When LaNi₃Al₉ (R32, no. 155) is calculated with r2SCAN, the mean net atomic charge of La from Bader analysis is 1.19 e, the mean net atomic charge of Ni from Bader analysis is -3.39 e and the mean net atomic charge of Al from Bader analysis is 1.07 e. We ran r²SCAN+U on SrFe(SeO₄)₂ (P1̄, no. 2) and found that its mean net atomic charge of Sr from Bader analysis is 1.72 e, its mean net atomic charge of Fe from Bader analysis is 1.58 e, its mean net atomic charge of Se from Bader analysis is 2.93 e and its mean net atomic charge of O from Bader analysis is -1.14 e. When Sc₂Ti₂O₅Se₂ (I4/mmm, no. 139) is calculated with r2SCAN, the mean net atomic charge of Sc from Bader analysis is 1.95 e, the mean net atomic charge of Ti from Bader analysis is 2.32 e, the mean net atomic charge of O from Bader analysis is -1.25 e and the mean net atomic charge of Se from Bader analysis is -1.14 e. We ran r²SCAN+U on Ti5V(PO4)6 (P1) and found that its mean net atomic charge of Ti from Bader analysis is 2.15 e, its mean net atomic charge of V from Bader analysis is 2.07 e, its mean net atomic charge of P from Bader analysis is 3.90 e and its mean net atomic charge of O from Bader analysis is -1.51 e. We ran r2SCAN on La₂AgAl₆Si₄ (R3̄m, no. 166) and found that its mean net atomic charge of La from Bader analysis is 1.44 e, its mean net atomic charge of Ag from Bader analysis is -3.15 e, its mean net atomic charge of Al from Bader analysis is 1.68 e and its mean net atomic charge of Si from Bader analysis is -2.46 e. We ran r2SCAN on La5IrIn2 (Pbam) and found that its mean net atomic charge of La from Bader analysis is 1.15 e, its mean net atomic charge of Ir from Bader analysis is -2.26 e and its mean net atomic charge of In from Bader analysis is -1.75 e. When CsCaZrF7 (Cmcm) is calculated with r2SCAN, the mean net atomic charge of Cs from Bader analysis is 0.94 e, the mean net atomic charge of Ca from Bader analysis is 1.71 e, the mean net atomic charge of Zr from Bader analysis is 2.89 e and the mean net atomic charge of F from Bader analysis is -0.79 e. We ran r2SCAN on KBi3O4Cl2 (Cmcm) and found that its mean net atomic charge of K from Bader analysis is 0.84 e, its mean net atomic charge of Bi from Bader analysis is 1.89 e, its mean net atomic charge of O from Bader analysis is -1.23 e and its mean net atomic charge of Cl from Bader analysis is -0.80 e. We ran r2SCAN on BaPa2O6 (P-3m1) and found that its mean net atomic charge of Ba from Bader analysis is 1.60 e, its mean net atomic charge of Pa from Bader analysis is 2.97 e and its mean net atomic charge of O from Bader analysis is -1.26 e. We ran r2SCAN on La2Cu3Ga4Ge (P-4m2) and found that its mean net atomic charge of La from Bader analysis is 1.50 e, its mean net atomic charge of Cu from Bader analysis is -0.53 e, its mean net atomic charge of Ga from Bader analysis is -0.20 e and its mean net atomic charge of Ge from Bader analysis is -0.60 e. When BaMoN3 (C2/m) is calculated with r2SCAN, the mean net atomic charge of Ba from Bader analysis is 1.51 e, the mean net atomic charge of Mo from Bader analysis is 2.19 e and the mean net atomic charge of N from Bader analysis is -1.23 e. When Cm(OH)₃ (P6₃/m, no. 176) is calculated with r2SCAN, the Bader partial charge averaged over Cm sites is 2.22 e, the mean net atomic charge of O from Bader analysis is -1.28 e and the mean net atomic charge of H from Bader analysis is 0.54 e. We ran r2SCAN on SrCuO₂(O₂) (P1̄, no. 2) and found that its mean net atomic charge of Sr from Bader analysis is 1.65 e, its mean net atomic charge of Cu from Bader analysis is 1.26 e and its mean net atomic charge of O from Bader analysis is -0.73 e. We ran r²SCAN+rVV10 on RbLiZnCl₄ (P2₁/m, no. 11) and found that its mean net atomic charge of Rb from Bader analysis is 0.88 e, its mean net atomic charge of Li from Bader analysis is 0.91 e, its mean net atomic charge of Zn from Bader analysis is 1.15 e and its mean net atomic charge of Cl from Bader analysis is -0.74 e. When Au₅Bi₂ (C2/m, no. 12) is calculated with r2SCAN, the mean net atomic charge of Au from Bader analysis is -0.26 e and the mean net atomic charge of Bi from Bader analysis is 0.65 e. We ran r²SCAN+rVV10 on Cs₆WAs₄ (P6₃mc, no. 186) and found that its mean net atomic charge of Cs from Bader analysis is 0.70 e, its mean net atomic charge of W from Bader analysis is 0.95 e and its mean net atomic charge of As from Bader analysis is -1.29 e. When ScTaB₃ (Cmcm, no. 63) is calculated with r2SCAN, the mean net atomic charge of Sc from Bader analysis is 1.57 e, the mean net atomic charge of Ta from Bader analysis is 1.15 e and the mean net atomic charge of B from Bader analysis is -0.91 e. We ran r2SCAN on BaCu₃P₃ (Pm3̄n, no. 223) and found that its mean net atomic charge of Ba from Bader analysis is 1.43 e, its mean net atomic charge of Cu from Bader analysis is 0.16 e and its mean net atomic charge of P from Bader analysis is -0.64 e. When InGa₂SnS₆ (C2/c, no. 15) is calculated with r2SCAN, the mean net atomic charge of In from Bader analysis is 1.47 e, the mean net atomic charge of Ga from Bader analysis is 1.34 e, the mean net atomic charge of Sn from Bader analysis is 1.40 e and the mean net atomic charge of S from Bader analysis is -0.93 e. We ran r2SCAN on Ta₃V₈Al (R3m, no. 160) and found that its mean net atomic charge of Ta from Bader analysis is 0.20 e, its mean net atomic charge of V from Bader analysis is -0.09 e and its mean net atomic charge of Al from Bader analysis is 0.10 e. When Ba₂PdPoO₆ (Fm3̄m, no. 225) is calculated with r2SCAN, the mean net atomic charge of Ba from Bader analysis is 1.60 e, the mean net atomic charge of Pd from Bader analysis is 1.43 e, the mean net atomic charge of Po from Bader analysis is 2.53 e and the mean net atomic charge of O from Bader analysis is -1.19 e. We ran r2SCAN on BaAuSn₃ (I4mm, no. 107) and found that its mean net atomic charge of Ba from Bader analysis is 1.31 e, its mean net atomic charge of Au from Bader analysis is -1.04 e and its mean net atomic charge of Sn from Bader analysis is -0.09 e. When W₂MoAl₈ (C2/m, no. 12) is calculated with r2SCAN, the mean net atomic charge of W from Bader analysis is -3.64 e, the mean net atomic charge of Mo from Bader analysis is -2.35 e and the mean net atomic charge of Al from Bader analysis is 1.20 e. We ran r²SCAN+rVV10 on RhCl₄F₆ (P2₁/c, no. 14) and found that its mean net atomic charge of Rh from Bader analysis is 2.27 e, its mean net atomic charge of Cl from Bader analysis is 0.22 e and its mean net atomic charge of F from Bader analysis is -0.53 e. When Ni₄GeSi (Pnma, no. 62) is calculated with r2SCAN, the mean net atomic charge of Ni from Bader analysis is -0.15 e, the mean net atomic charge of Ge from Bader analysis is 0.08 e and the mean net atomic charge of Si from Bader analysis is 0.53 e. When Cs(NH3)OH (C2/m) is calculated with r²SCAN+rVV10, the mean net atomic charge of Cs from Bader analysis is 0.86 e, the mean net atomic charge of O from Bader analysis is -1.32 e, the mean net atomic charge of N from Bader analysis is -1.30 e and the mean net atomic charge of H from Bader analysis is 0.44 e. When Sc6CuSn2 (P-62m) is calculated with r2SCAN, the mean net atomic charge of Sc from Bader analysis is 1.28 e, the mean net atomic charge of Cu from Bader analysis is -2.98 e and the mean net atomic charge of Sn from Bader analysis is -2.36 e. We ran r2SCAN on La₂GeTaN₅ (Cmc2₁, no. 36) and found that its mean net atomic charge of La from Bader analysis is 1.94 e, its mean net atomic charge of Ge from Bader analysis is 1.93 e, its mean net atomic charge of Ta from Bader analysis is 2.50 e and its mean net atomic charge of N from Bader analysis is -1.66 e. We ran r2SCAN on NdOsSi₃ (I4mm, no. 107) and found that its mean net atomic charge of Nd from Bader analysis is 1.60 e, its mean net atomic charge of Os from Bader analysis is -2.17 e and its mean net atomic charge of Si from Bader analysis is 0.19 e. We ran r2SCAN on BaMgAg2In2 (P-3m1) and found that its mean net atomic charge of Ba from Bader analysis is 1.27 e, its mean net atomic charge of Mg from Bader analysis is 1.53 e, its mean net atomic charge of Ag from Bader analysis is -0.99 e and its mean net atomic charge of In from Bader analysis is -0.41 e. We ran r2SCAN on Hf4AlGe7 (I-4m2) and found that its mean net atomic charge of Hf from Bader analysis is 1.43 e, its mean net atomic charge of Al from Bader analysis is 0.79 e and its mean net atomic charge of Ge from Bader analysis is -0.93 e. We ran r2SCAN on YSc(BO3)2 (R-3) and found that its mean net atomic charge of Y from Bader analysis is 2.34 e, its mean net atomic charge of Sc from Bader analysis is 2.19 e, its mean net atomic charge of B from Bader analysis is 2.42 e and its mean net atomic charge of O from Bader analysis is -1.56 e.